{"formula": "half-Heusler NbIrGe", "case": "temperature: 300, grain: 20", "xc": "r²SCAN+rVV10", "r2SCAN BTE lattice thermal conductivity along c at 300 K [W/(m·K)]": 33.23}
{"formula": "ScZrC2", "sg": "R-3m", "xc": "DFT (r2SCAN)", "D_calc [g/cm^3]": 5.13, "formation energy ΔE_cp relative to the most competing phases [meV/atom]": 138, "crystal binding energy relative to isolated atoms [eV/atom]": 6.90, "density of states at the Fermi level [per eV per atom]": 0.48}
{"formula": "ordered Mg0.5Hg0.5S", "sg": "R-3m", "case": "wavelength: 193", "xc": "HSE06 with independent particles", "HSE06 absorption coefficient at 193 nm [per μm]": 63.10, "HSE06 high-frequency dielectric constant in the independent-particle approximation": 5.11, "Abbe number from the HSE06 band structure": 12.7}
{"formula": "Sr9HO8", "sg": "I4/mmm", "xc": "r²SCAN+rVV10", "atomic volume [Å3/atom]": 17}
{"formula": "CeTh4O10", "sg": "I4/mmm", "xc": "hybrid DFT (HSE06)", "computed lowest direct bandgap [eV]": 3.52, "D_calc [g/cm^3]": 9.57, "formation energy ΔE_cp relative to the most competing phases [meV/atom]": 7}
{"formula": "Mg(BF4)2", "sg": "P-3m1", "xc": "DFT (r2SCAN)", "compression modulus [GPa]": 29}
{"formula": "VOF", "sg": "P21/m", "xc": "r²SCAN+U", "maximum magnetic moment on an individual atom [μB]": 1.53, "magnetization [T]": 0.64, "energetic preference for ferromagnetism over the lowest-lying alternative ordering [meV per magnetic atom]": 2}
{"formula": "NaInTe2", "sg": "I4/mcm", "xc": "r²SCAN+rVV10", "minimum optical phonon frequency at q = 0 [cm-1]": 48, "max. Gamma-point phonon frequency (incl. LO/TO splitting) [cm-1]": 194}
{"formula": "HoMg2S3", "sg": "P-3m1", "xc": "r²SCAN+rVV10", "remark": "4f moments left out", "magnetization M [μB per atom]": 0.0}
{"formula": "NaAl4Mo3Re4O27(100)", "sg": "Pmc21", "xc": "DFT (r2SCAN)", "surface energy γ [J m⁻²]": 1.2}
{"formula": "Tb4CoFeAlCrO12(1-12)", "sg": "P-1", "xc": "r²SCAN+rVV10", "surface energy γ [J m⁻²]": 1.8}
{"formula": "ScSe2", "sg": "C2/m", "xc": "AMSET without the carriers' screening of phonons (r²SCAN's bands fitted to HSE06's, with spin-orbit coupling)", "μ_n at 900 K from AMSET [cm²/(V s)]": 13, "(S²σ)_max (n-type, T = 900 K, AMSET) [μW/(cm K²)]": 13.6, "Seebeck coefficient calculated with AMSET at 900 K and an electron concentration of 10¹⁹ cm⁻³ [uV/K]": -421, "peak n-type ZT at 900 K with an assumed lattice thermal conductivity": 0.71, "electron mobility μ_e at 900 K along the second-highest-mobility axis (AMSET) [cm²/(V s)]": 10, "polar optical phonon scattering rate of electrons in the pure crystal at 900 K [per ps]": 238.2}
{"formula": "BaNb3O8", "sg": "Amm2", "xc": "DFT (r2SCAN)", "remark": "the magnetic order is undecided", "magnetization M [μB per atom]": 0.0}
{"formula": "GeSi2", "sg": "I-4m2", "xc": "r²SCAN+rVV10", "magnetization M [μB per atom]": 0.0}
{"formula": "LaAlN2", "sg": "Pna21", "xc": "DFT (r2SCAN)", "atomic volume [Å3/atom]": 15}
{"formula": "Cu5O6", "sg": "P2/m", "xc": "r²SCAN+U", "maximum magnetic moment on an individual atom [μB]": 0.57, "magnetization [T]": 0.00, "energetic preference for ferromagnetism over the lowest-lying alternative ordering [meV per magnetic atom]": -12}